First-principles data

rev-vdW-DF2//r2SCAN+rVV10 run on amorphous SiO2 with 4.1 OH per nm², etch step (*O)2Si(OH)2 + HF(g) + NH3(g) → (*O)SiF(OH)2 + *OH + NH3(g) (HF breaking the Si-O back bond, with NH3 as the proton's relay), at a site where one Si atom starts bonded to O at 1.60, O at 1.63, O at 1.64, O at 1.64 Å, 1.45 nm² cell (remark: r2SCAN+rVV10 missed its lab check on barriers; a higher saddle may lie on the way; one patch of a glass that a learned potential made; one site of one small amorphous model; the saddle covers only a later part of the step; the surface is metastable, as it has a lower form) finished: activation energy E_a, referenced to the adsorbed state = 0.74 eV, energy of the transition state relative to the isolated reactants = -1.07 eV